Compound, System, Functional, Remark, Change in adsorption energy from the clean surface (positive if weaker) [eV]
SiH3SiH2SiH2 adsorbed on Si-terminated Mo3Si(110) precovered with 3.7 N(CH3)2 per nm², 1.35 nm² cell, r2SCAN+rVV10//rev-vdW-DF2, "the same calculation in rev-vdW-DF2 missed its lab check on clean surfaces; the layer rearranges into a higher form than its reference, and a lower one may exist; an adsorbate has partly split; the search may have missed a lower arrangement of the layer", 0.31